Calculated properties

1. BaCd2PSb (space group P3m1): PBE mean density of states in a window of roughly ±0.2 eV centred on EF 0.033 states/eV per atom
2. ordered In₀.₅Al₁.₅O₃ (space group R-3, #148), constrained to the GaAl₃O₆ lattice: PBEsol bulk modulus 252 GPa
3. ordered HgS₀.₅Se₀.₅ (space group P3m1, #156), uniaxial strain ε = +2% along [0001]: PET-OMat-S (machine-learned potential) E_strained − E_unstrained 2.071 meV/atom, stress along the uniaxial loading direction (positive for tension) 1.150 GPa
4. cubic RbCdF3 (space group Pm-3m): GW (G0W0 from PBE) calculated VBM–CBM gap 5.95 eV